Within PET-MAD-S 1.6 (machine-learned potential), NaAgFBr (space group R3m) is found to have a lowest zone-center optical phonon frequency (negative if imaginary) of 58.87 cm⁻¹. Within SevenNet-l3i5 (machine-learned potential), GeSi3 (space group P3m1) is found to have a lowest zone-center optical phonon frequency (negative if imaginary) of 108.4 cm⁻¹. Within PET-OMAD-S (machine-learned potential), SnGe (space group F-43m, no. 216) (-1.5% biaxial strain parallel to (001)) is found to have a lowest zone-center optical phonon frequency (negative if imaginary) of 229.7 cm⁻¹. Within PBE, InGaPSb (space group R3m, no. 160) (fixed InGaAsSb cell) is found to have a lowest zone-center optical phonon frequency (negative if imaginary) of 50.33 cm⁻¹. Within LDA, hexagonal boron nitride (-0.8% uniaxial strain parallel to [11-20]) is found to have a lowest zone-center optical phonon frequency (negative if imaginary) of 57.27 cm⁻¹. Within PBE, B2 LaZn ((111) plane strained biaxially by -3%, remaining dimensions unchanged) is found to have a lowest zone-center optical phonon frequency (negative if imaginary) of 116.6 cm⁻¹. Hf4Zr3Sn (space group Pmm2) was studied in MACE-MPA-0 (machine-learned potential), where its lowest zone-center optical phonon frequency (negative if imaginary) equals 44.27 cm⁻¹. ScAlO3 (space group R32) was studied in SevenNet-l3i5+D3(BJ) (machine-learned potential), where its lowest zone-center optical phonon frequency (negative if imaginary) equals 201.6 cm⁻¹. Hf2CN (space group P-3m1, no. 164) was studied in PET-MAD-S 1.6 (machine-learned potential), where its lowest zone-center optical phonon frequency (negative if imaginary) equals 126.2 cm⁻¹. Within PBEsol, rutile tin dioxide ((110) plane strained biaxially by +2%, remaining dimensions unchanged) is found to have a lowest zone-center optical phonon frequency (negative if imaginary) of 127.4 cm⁻¹. hafnium silicate (space group P-6m2, no. 187) (-1.5% biaxial strain parallel to (0001)) was studied in PBEsol, where its lowest zone-center optical phonon frequency (negative if imaginary) equals -63.01 cm⁻¹, its ε∞ (isotropic average) equals 2.247, its polarization-averaged long-wavelength refractive index equals 1.499 and its linear birefringence (e-ray index minus o-ray index) equals 0.014. Measurements on unstrained HfSiO4 (phase not stated) find an electronic permittivity of 3.8. InGaN2 (space group P3m1, no. 156) (+1% biaxial strain parallel to (10-10)) was studied in PBE, where its lowest zone-center optical phonon frequency (negative if imaginary) equals 104.7 cm⁻¹. Within PBE, TiWAl6 (space group P4/mmm, no. 123) is found to have a lowest zone-center optical phonon frequency (negative if imaginary) of 128.0 cm⁻¹. Within PBEsol, ThGa2 (space group P6/mmm, no. 191) (+0.75% biaxial strain parallel to (0001)) is found to have a lowest zone-center optical phonon frequency (negative if imaginary) of 41.85 cm⁻¹. Li3Zn (space group Fm-3m, no. 225) was studied in vdW-DF2, where its lowest zone-center optical phonon frequency (negative if imaginary) equals 143.0 cm⁻¹. MgCd2SSe2 (space group Imm2, no. 44) (-1.2% biaxial strain parallel to (001)) was studied in PET-OMAD-S (machine-learned potential), where its lowest zone-center optical phonon frequency (negative if imaginary) equals 38.68 cm⁻¹. RbCdSb (space group P4/nmm, no. 129) was studied in PBEsol, where its lowest zone-center optical phonon frequency (negative if imaginary) equals 35.84 cm⁻¹. PbSi2N4 (space group Cc, no. 9) was studied in GFN1-xTB (tight binding), where its lowest zone-center optical phonon frequency (negative if imaginary) equals 79.63 cm⁻¹. Within PBE, TiGe (space group P6_3/mmc, no. 194) is found to have a lowest zone-center optical phonon frequency (negative if imaginary) of 153.3 cm⁻¹. Within PET-OMat-S (machine-learned potential), 2H-copper aluminum oxide ((0001) plane strained biaxially by -3.6%, remaining dimensions unchanged) is found to have a lowest zone-center optical phonon frequency (negative if imaginary) of 67.41 cm⁻¹. Within MACE-MPA-0 (machine-learned potential), HfWO5 (space group Amm2, no. 38) is found to have a lowest zone-center optical phonon frequency (negative if imaginary) of -109.8 cm⁻¹. Within SevenNet-0 (machine-learned potential), VTaNbO6 (space group C2/m, no. 12) is found to have a lowest zone-center optical phonon frequency (negative if imaginary) of -28.19 cm⁻¹. nickel disilicide (space group Fm-3m, no. 225) (uniaxial strain ∥ [001]: -3%, transverse dimensions constant) was studied in r2SCAN, where its lowest zone-center optical phonon frequency (negative if imaginary) equals 335.7 cm⁻¹. Sr4HgCdGe2 (space group R-3m, no. 166) was studied in PET-MAD-S 1.6 (machine-learned potential), where its lowest zone-center optical phonon frequency (negative if imaginary) equals 38.00 cm⁻¹.